Simulation summary

crystal & symmetry & method & electron effective mass along b [m0] \\
\hline
PuLaNI2Br & C2/m, monoclinic & r2SCAN+rVV10 & 17 \\